Calculated properties

compound, case, functional, remark, result
"Ru (0001), bare", "bis(ethylcyclopentadienyl)ruthenium adsorbed on a full inhibitor layer of diethyl sulfide (bound by Et2S → C2H5S* + C2H5*; 2.5 per nm²), A = 1.57 nm², P = 10 Pa", transition-state theory on r2SCAN+rVV10, not checked against measurements; with estimated vibrations, "lg θ_eq for molecular adsorption at 250 °C, with no reactions considered -7.5"
a-Si3N4 surface bearing 4.3 NH2 groups and 4.3 NH groups per nm², "tricarbonyl(cycloheptatriene)molybdenum adsorbed on a full inhibitor layer of butanal (bound by butanal → C4H8O*; 0.9 per nm²), A = 1.16 nm², P = 10 Pa", transition-state theory on optB88-vdW//r2SCAN+rVV10, not checked against measurements; one patch of a glass that a learned potential made; the slab has a lower form; with estimated vibrations, "lg θ_eq for molecular adsorption at 250 °C, with no reactions considered -4.4"
amorphous SiO2 surface with an OH density of 4.1 nm⁻², "HfCl4 adsorbed on a full inhibitor layer of 2,2,6,6-tetramethyl-3,5-heptanedione (enol) (bound by Hthd + OH* → C11H19O2* + H2O; 1.4 per nm²), A = 1.45 nm², P = 10 Pa", transition-state theory on rev-vdW-DF2//r2SCAN+rVV10, not checked against measurements; one patch of a glass that a learned potential made; the reference layer relaxed to a lower form; the slab has a lower form; with estimated vibrations, "lg θ_eq for molecular adsorption at 250 °C, with no reactions considered -6.3"
clean silicon (100) surface with p(2×2) ordering of buckled dimers, "GeCl4 adsorbed, A = 1.18 nm², P = 10 Pa", transition-state theory on optB88-vdW//r2SCAN+rVV10, "not checked against measurements; a lower, reacted state exists", "lg θ_eq for molecular adsorption at 250 °C, with no reactions considered -6.9"
amorphous HfO2 surface with an OH density of 6.7 nm⁻², "(2,4-dimethylpentadienyl)(ethylcyclopentadienyl)ruthenium adsorbed, A = 1.19 nm², P = 10 Pa", transition-state theory on optB88-vdW//r2SCAN+rVV10, not checked against measurements; one patch of a glass that a learned potential made, "lg θ_eq for molecular adsorption at 250 °C, with no reactions considered -0.8"
"Cu (111), bare", "benzoic acid adsorbed, A = 0.88 nm², P = 10 Pa", transition-state theory on optB88-vdW//r2SCAN+rVV10, not checked against measurements, "lg θ_eq for molecular adsorption at 250 °C, with no reactions considered -5.6"
clean TiN(100), "MoO2Br2 adsorbed on a full inhibitor layer of bis(dimethylamino)dimethylsilane (bound by SiMe2(NMe2)2 → SiC4H12N* + C2H6N*; 1.1 per nm²), A = 1.78 nm², P = 10 Pa", transition-state theory on optB88-vdW//r2SCAN+rVV10, not checked against measurements; with estimated vibrations, "lg θ_eq for molecular adsorption at 400 °C, with no reactions considered 0.0"
"W (110), bare", "MoCl5 adsorbed on a full inhibitor layer of trimethoxy(propyl)silane (bound by Si(nPr)(OMe)3 → SiC5H13O2* + CH2O* + ½ H2; 2.0 per nm²), A = 1.48 nm², P = 10 Pa", transition-state theory on rev-vdW-DF2//r2SCAN+rVV10, not checked against measurements; the reference layer relaxed to a lower form; with estimated vibrations, "lg θ_eq for molecular adsorption at 400 °C, with no reactions considered 0.0"
amorphous Al2O3 with 7.2 × 10¹⁴ F atoms/cm², "HfCl4 adsorbed, A = 1.11 nm², P = 10 Pa", transition-state theory on r2SCAN+rVV10, not checked against measurements; includes a rearrangement of the surface; one patch of a glass that a learned potential made; the slab has a lower form, "lg θ_eq for molecular adsorption at 250 °C, with no reactions considered -0.1"
"hydroxylated monoclinic ZrO2(-111), with 4.5 bridging OH per nm²", "tricarbonyl(trimethylenemethane)ruthenium adsorbed on a full inhibitor layer of butanal (bound by butanal + H* → C4H9O*; 3.0 per nm²), less one molecule per cell,, 1.33 nm² cell, gas at 10 Pa", transition-state theory on ωB97M-V//r2SCAN+rVV10, not checked against measurements; with estimated vibrations, "lg θ_eq for molecular adsorption at 250 °C, with no reactions considered -4.3"
"amorphous WO3 with an OH density of 4.1 nm⁻², as a model of native W oxide", "butylphosphonic acid adsorbed, A = 1.46 nm², P = 10 Pa", transition-state theory on optB88-vdW//r2SCAN+rVV10, not checked against measurements; one patch of a glass that a learned potential made, "lg θ_eq for molecular adsorption at 250 °C, with no reactions considered 0.0"
amorphous TiO2 with 4.1 OH per nm², "MoCl5 adsorbed on a full inhibitor layer of acetylacetone (enol) (bound by Hacac + OH* → C5H7O2* + H2O; 2.0 per nm²), 1.46 nm² cell, gas at 10 Pa", transition-state theory on optB88-vdW//r2SCAN+rVV10, not checked against measurements; one patch of a glass that a learned potential made; with estimated vibrations, "lg θ_eq for molecular adsorption at 400 °C, with no reactions considered -5.3"
Si0.5Ge0.5(100)-2×1 surface with one hydrogen atom bonded to each end of every dimer, "HfCl4 adsorbed, A = 1.22 nm², P = 10 Pa", transition-state theory on HSE06-D3(BJ)//r2SCAN+rVV10, not checked against measurements; one random arrangement of the alloy, "lg θ_eq for molecular adsorption at 250 °C, with no reactions considered -6.0"
"Mo (110), bare", "triethylaluminium adsorbed on a full inhibitor layer of aniline (bound by aniline → C6H6N* + ½ H2; 2.6 per nm²), A = 1.54 nm², P = 10 Pa", transition-state theory on optB88-vdW//r2SCAN+rVV10, not checked against measurements; with estimated vibrations, "lg θ_eq for molecular adsorption at 250 °C, with no reactions considered -4.0"